According to PBEsol+D3, BiMgCaCl (space group #166) has a formation energy per atom of -1.37 eV atom⁻¹.
According to DFT (PBEsol), YGaF6 (space group Fm-3m) has a formation energy per atom of -3.39 eV atom⁻¹.
According to WC, SnGa2MgN4 (space group #121) (remark: doubtful: it includes the strain energy of another functional's geometry) has a formation energy per atom of -0.44 eV atom⁻¹.
According to PET-MAD-S 1.6 (machine-learned potential), ScSeF (space group #129) has a formation energy per atom of -2.85 eV atom⁻¹.
At the GAM level, InAl3GaBAs6 (space group #8) shows a formation energy per atom of 0.18 eV atom⁻¹.
According to r²SCAN+D3(BJ), Sr6SiGeO2 (space group #44) (remark: doubtful: it includes the strain energy of another functional's geometry) has a formation energy per atom of -1.58 eV atom⁻¹.
At the HSE06 hybrid DFT level, ZrAuInSn (space group Pmmm) (remark: doubtful: it includes the strain energy of another functional's geometry) shows a formation energy per atom of -0.41 eV atom⁻¹.
At the DFT-LDA level, RhNi3Ta2 (space group #166) shows a formation energy per atom of -0.30 eV atom⁻¹.